First-principles data

Ba₂Cd(HPO₄)₂(H₂PO₄)₂ (P2₁/c, #14)
functional: r2SCAN
hole mass (at 3° from a): 2.9 m_e
hole mass (at 3° from the normal to the ab plane): 26 m_e
hole mass (along b): 44 m_e

calcium bismuth vanadium oxide CaBiVO₅ (P2₁/c, #14)
functional: r2SCAN
hole mass (at 7° from c): 1.5 m_e
hole mass (along b): 4.5 m_e
hole mass (at 7° from the normal to the bc plane): 20 m_e